DFT results

compound & method & total energy change from the initial state [eV] \\
\hline
Si: silicon with 3 Ag and 1 H added, structure c43539 & PBEsol & 0.69 \\
HfO2: polar orthorhombic HfO2 with 1 F, 1 Si and 1 H added, and 1 Hf removed, in charge state +2, structure 4d2cbb & PBEsol & -0.64 \\